Calculated properties

1. gas-phase oxidative addition RhCp(CO) + CH3CH2I → Rh(C2H5)CpI(CO): ωB97X-D3(BJ) C···I separation in the product after cleavage of this bond 3.28 Å, Mayer bond order between the formerly bonded C and I atoms in the product 0.00, newly formed Rh–C bond distance in the product 2.09 Å, Mayer bond order (MBO) of the newly formed Rh–C bond in the product 0.91, newly formed Rh–I bond distance in the product 2.61 Å, Mayer bond order (MBO) of the newly formed Rh–I bond in the product 0.93
2. the gas-phase oxidative addition Ni(CO)3 + CH3CH2I → Ni(C2H5)I(CO)3: ωB97X-D3(BJ) (remark: the path may end in a higher isomer of the product) C···I separation in the product after cleavage of this bond 4.54 Å, Mayer bond order between the formerly bonded C and I atoms in the product 0.09, newly formed Ni–C bond distance in the product 1.98 Å, Mayer bond order (MBO) of the newly formed Ni–C bond in the product 0.89, newly formed Ni–I bond distance in the product 2.55 Å, Mayer bond order (MBO) of the newly formed Ni–I bond in the product 0.83
3. saddle point for HfI4 + Si(OCH3)(OSiH3)3 → Hf(OSi(OSiH3)3)I3 + CH3I on the gas-phase potential energy surface, singlet path; second reactant: a molecular model of a methoxy group; surface modeled: silica: ωB97X-D3(BJ) (remark: another of the model's groups binds in the highest saddle, which may lie too low) r(C–I) for the bond being formed 2.92 Å, Mayer bond order of the incipient C···I bond 0.45
4. the reactant complex of the gas-phase oxidative addition PtCl2(CO) + CH3CH2I → Pt(C2H5)Cl2I(CO), singlet: ωB97X-D3(BJ) C–I distance (bond broken in the reaction) 2.13 Å, Mayer bond order of the C–I bond broken in the reaction 1.00, Pt–C distance (bond formed in the reaction) 3.78 Å, Mayer bond order of the Pt–C bond formed in the reaction 0.00, Pt–I distance (bond formed in the reaction) 2.60 Å, Mayer bond order of the Pt–I bond formed in the reaction 0.56
5. product complex of the gas-phase reaction HfI4 + Si(OCH3)(OSiH3)3 → Hf(OSi(OSiH3)3)I3 + CH3I, singlet; second reactant: a molecular model of a methoxy group; surface modeled: silica: ωB97X-D3(BJ) C–I distance (bond formed in the reaction) 2.11 Å, Mayer bond order of the C–I bond formed in the reaction 1.02
6. oxidative addition of CH3CH2I to Ir(acac)(CO) to form Ir(C2H5)(acac)I(CO) in the gas phase, acac: acetylacetonate: ωB97X-D3(BJ) C···I separation in the product after cleavage of this bond 3.44 Å, Mayer bond order between the formerly bonded C and I atoms in the product 0.04, newly formed Ir–C bond distance in the product 2.05 Å, Mayer bond order (MBO) of the newly formed Ir–C bond in the product 0.98, newly formed Ir–I bond distance in the product 2.59 Å, Mayer bond order (MBO) of the newly formed Ir–I bond in the product 0.90
7. reactant complex for gas-phase oxidative addition of CH3CH2I to Mo(CO)5 to give Mo(C2H5)I(CO)5, singlet: ωB97X-D3(BJ) C–I distance (bond broken in the reaction) 2.13 Å, Mayer bond order of the C–I bond broken in the reaction 1.00, Mo–C distance (bond formed in the reaction) 3.91 Å, Mayer bond order of the Mo–C bond formed in the reaction 0.00, Mo–I distance (bond formed in the reaction) 2.79 Å, Mayer bond order of the Mo–I bond formed in the reaction 0.55
8. reactant complex for gas-phase oxidative addition of CH3CH2I to RhCl(CO) to give Rh(C2H5)ClI(CO), triplet: ωB97X-D3(BJ) C–I distance (bond broken in the reaction) 2.14 Å, Mayer bond order of the C–I bond broken in the reaction 1.00, Rh–C distance (bond formed in the reaction) 3.76 Å, Mayer bond order of the Rh–C bond formed in the reaction 0.00, Rh–I distance (bond formed in the reaction) 2.76 Å, Mayer bond order of the Rh–I bond formed in the reaction 0.49
9. the transition state of the gas-phase oxidative addition Ru(dmbd)(CO)2 + CH3CH2I → Ru(C2H5)(dmbd)I(CO)2, singlet path; dmbd: 2,3-dimethylbutadiene: ωB97X-D3(BJ) C-I distance (breaking bond) 2.53 Å, C-I Mayer bond order (breaking bond) 0.59, r(Ru–C) for the bond being formed 2.69 Å, Mayer bond order of the incipient Ru···C bond 0.30, r(Ru–I) for the bond being formed 2.76 Å, Mayer bond order of the incipient Ru···I bond 0.58